Simulation summary

With r2SCAN meta-GGA, we obtain for tetragonal GaInB2N4 (I-42m, #121) a volume of 9.2 Å³ per atom.
With GGA-PBEsol, we obtain for hexagonal MnCo4Fe (P6/mmm, #191) (uniaxially strained by +2.4% along [0001], zero transverse strain) (remark: doubtful) a density of states within about 0.2 eV of the Fermi level of 0.971 states/eV per atom, a spin polarisation near the Fermi level of -40.48 %, a largest spin moment on one atom of 2.945 μB, an energy relative to the unstrained cell of 6.824 meV/atom and a uniaxial stress, positive in tension of 8.096 GPa.